First-principles data

When the reaction Al* + 3 F* + 3 SiH4(g) → Al vacancy + AlH3(g) + 3 SiH3F(g) at a top Al atom (originally bonded to 5 F) on (01-12) surface of α-AlF<sub>3</sub> at its pentacoordinate site (1.92 nm² surface cell) is calculated with ωB97M-V//r2SCAN+rVV10 (remark: r2SCAN+rVV10 missed its lab check on which materials etch), the overall reaction energy per atom removed is 7.20 eV.

When the reaction Al* + 3 F* + 2 HCOOH(g) → Al vacancy + AlF(HCOO)2(g) + 2 HF(g) at a top Al atom (originally bonded to 3 O and 3 F) on fluorinated α-Al<sub>2</sub>O<sub>3</sub>(0001), θ(F) = 15.3 nm⁻² (1.37 nm² surface cell) is calculated with rev-vdW-DF2//r2SCAN+rVV10 (remark: r2SCAN+rVV10 missed its lab check on which materials etch), the overall reaction energy per atom removed is 3.93 eV.

When the reaction Hf* + 4 F* + 3 NH3(g) → Hf vacancy + HfF(NH2)3(g) + 3 HF(g) at a top Hf atom (originally bonded to already come out onto the surface, 6.3 Å from its site, and has 6 F) on fluorinated m-HfO<sub>2</sub>(-111) with 18.3 F/nm² (on a reconstructed surface, cell area 1.31 nm²) is calculated with r2SCAN+rVV10 (remark: this method missed its lab check on which materials etch; the surface has many rebuilt forms, and lower ones may exist; the surface is metastable, as it has a lower form), the overall reaction energy per atom removed is 6.53 eV.

We ran r2SCAN+rVV10 on the reaction Zr* + 4 F* + 4 SiCl4(g) → Zr vacancy + ZrCl4(g) + 4 SiFCl3(g) at a top Zr atom (originally bonded to 6 F) on β-phase ZrF<sub>4</sub>(100) (1.54 nm² surface cell) (remark: this method missed its lab check on which materials etch) and found that its overall reaction energy per atom removed is 2.06 eV.